- fcc Au(111) / bcc W(110) junction, bottom layer first, 14 lower to 15 upper surface cells, strain at most 1.3%, close-packed rows parallel: LAK + Landauer transport (remark: the same calculation in r2SCAN missed its lab check; an idealized interface) resistance–area product (RA) 3.53 fΩ m², electron reflection coefficient R (mean), bottom Au side incidence 75.7 %, 1 − T̄ for electrons incident from the upper W (T̄ = mean transmission probability) 70.9 %, ballistic Landauer conductance per unit area 0.2077 ×10¹⁵ S/m²
- one Y atom on free-standing monolayer h-BN with a 21.8° tilt boundary of pentagons and heptagons, with B-B bonds, at the transition state for passing through: r2SCAN+rVV10 vertical displacement from the sheet midplane, upward positive -0.19 angstrom, Y Bader charge 1.89 e, Y magnetic moment (Hirshfeld) 0.27 μB, total magnetisation 1 μB, d_min(Y–N) 2.07 angstrom, d_min(Y–B) 2.46 angstrom
- pair of bare Mo(110) and, as its reference, amorphous SiO2 with 4.1 OH/nm², initial uptake of MoO2Br2 after the inhibitor bis(dimethylamino)dimethylsilane (100 Pa; a full layer wherever it stays), precursor gas at 10 Pa: transition-state theory on optB88-vdW//r2SCAN+rVV10 (no better than guessing on published processes) (remark: r2SCAN+rVV10 missed its lab check on sticking probabilities; first steps on ideal surfaces, not a film's selectivity; one patch of a glass that a learned potential made; the slab has a lower form; this approach missed its lab check on selectivity; uptake on Mo(110) is rough) log10 of the uptake rate ratio of Mo(110) to SiO2 at 250 °C 4.8
- amorphous InGaZnO4 of low density (5.53 g/cm³), O atom (bonded to 1 Ga and 2 Zn; to 1 Ga and 3 Zn without the defect; 2.85 Å from the defect) at an O vacancy (charge 0; the missing O was bonded to 1 Ga and 3 Zn; nearest metals Zn at 1.7 Å, Ga at 1.8 Å, Zn at 2.2 Å, Zn at 3.3 Å and Zn at 3.5 Å): r2SCAN (remark: such values missed their lab check; a learned potential made the glass) ¹⁷O C_Q 4.35 MHz, η (EFG) 0.06
- solution-phase reaction H2O2 + Ge(OH)(SiH3)3 → H2O + Ge(OH)(SiH3)2(OSiH3) (solvent: water), purely implicit solvation in pure water, undissociated molecules at 1 M: r2SCAN-D4/SMD//B3LYP-D4 (remark: checked against only a few measurements) G(products) − G(reactants) at 25 °C -430.6 kJ mol⁻¹
- amorphous In-Ga-Zn oxide (In:Ga:Zn = 10:1:1), O atom (bonded to 3 In and 1 Zn at 2.08 to 2.21 Å), defect-free, quenched sample 2: HSE06 on r2SCAN geometries (remark: such values missed their lab check; a learned potential made the glass) ¹⁷O C_Q 2.88 MHz
- scission of SiClF* into SiF* and Cl* on Si-terminated MnP-type RhSi(011) (cell axes ordered b < a < c): optB88-vdW//rev-vdW-DF2 (remark: the same calculation in rev-vdW-DF2 missed its lab check) forward barrier E_a,fwd, referenced to the adsorbed reactant 0.37 eV
- silicon (100) surface (2×1) whose dimers each carry one hydrogen atom and one OH group, with all the groups on the same side of the row, surface O atom (bonded to 2 Si; 1.4 Å below the adsorbate-free surface's top heavy atom) beside reacted H2O2 (split into 2 × OH (on Si)), coverage = 0.85/nm2: PBEsol ΔSCF on r2SCAN+rVV10 geometries (remark: other products may be lower) O 1s BE (vs. E_vac of the adsorbate-free surface, one-point calibration to experiment) 535.80 eV
- non-crystalline In–Ga–Zn oxide with [In]:[Ga]:[Zn] = 2:1:2, Ga atom (bonded to 4 O at 1.84 to 1.88 Å), non-defective cell, melt-quench realization 4: HSE06 on r2SCAN geometries (remark: such values missed their lab check; a learned potential made the glass) ⁷¹Ga C_Q 24.9 MHz
- the gas-phase reaction Ga(OEt) → Ga + OEt: CCSD(T)//PBE0-D3(BJ) (remark: not checked against measurements) BDE at 298 K 400.5 kJ mol⁻¹
- M-phase (P21/c) HfO2 (111) film with 5 layers of metal ions and vacuum on both sides, NH3 uptake: 3 per 49 Å² per face: r2SCAN+rVV10 (remark: not checked against measurements) cation layer 1–2 spacing (surface layer = 1, avg. of both sides) 2.810 angstrom, cation layer 2–3 spacing (surface layer = 1, avg. of both sides) 2.816 angstrom
- isolated neutral Li–Kr atom pair, ΔE = E_pair − ΣE_atom, lowest electronic state identified: scalar-relativistic r2SCAN (remark: not checked against measurements) interaction energy ΔE_int at 0.8 Å 69.74 eV, interaction energy ΔE_int at 0.9 Å 48.59 eV, interaction energy ΔE_int at 1 Å 34.33 eV, interaction energy ΔE_int at 1.1 Å 24.20 eV, interaction energy ΔE_int at 1.2 Å 16.94 eV, interaction energy ΔE_int at 1.3 Å 11.76 eV
- alpha-quartz SiO2, N_O-Ga_Si complex, net charge 0, spin quantum number 1, approx. C1 local symmetry: HSE06 net spin magnetization summed over all Ga sites 0.00 electrons, net spin magnetization summed over all N sites 1.82 electrons, net spin magnetization summed over all O sites 0.17 electrons, net spin magnetization summed over all Si sites 0.01 electrons
- SiH2Cl2(a) → SiH2Cl(a) + Cl(a) on the Mo(111) facet: RPBE//rev-vdW-DF2 (remark: it probably has a faster way to split) forward barrier E_a,fwd, referenced to the adsorbed reactant 0.10 eV, apparent activation energy relative to the gas-phase reactant -1.05 eV
- non-crystalline In–Ga–Zn oxide with [In]:[Ga]:[Zn] = 4:2:3, In atom (bonded to 5 O; 2.78 Å from the defect) at interstitial H (charge -1; as H on metal; nearest metals In at 1.8 Å, Zn at 2.3 Å, In at 2.8 Å, Zn at 3.0 Å and Zn at 3.1 Å): r2SCAN (remark: such values missed their lab check, which had only other elements; a learned potential made the glass; usually not the lowest form at this charge) ¹¹⁵In NQCC (C_Q) 119 MHz, η (EFG) 0.59
- Ru (0001), bare, reaction Ru(EtCp)2 → C14H17Ru* + H* (by C-H scission; Ru(EtCp)2 = bis(ethylcyclopentadienyl)ruthenium) at a full inhibitor layer of methanesulfonic acid (bound by MeSO3H → CH3SO3* + ½ H2; 5.7 per nm²), 1.57 nm² periodic slab, gas held at 10 Pa: transition-state theory on r2SCAN+rVV10 (remark: not checked against measurements; an inhibitor lifts off the surface, over an unknown barrier; assumes that the H is carried off; includes a rearrangement of the surface; the inhibitors move aside, over an unknown barrier; with estimated vibrations) base-10 logarithm of the per-site net rate in s⁻¹ at 150 °C, assuming no competing reactions -17.4, base-10 logarithm of the per-site net rate in s⁻¹ at 250 °C, assuming no competing reactions -14.4, base-10 logarithm of the per-site net rate in s⁻¹ at 350 °C, assuming no competing reactions -12.3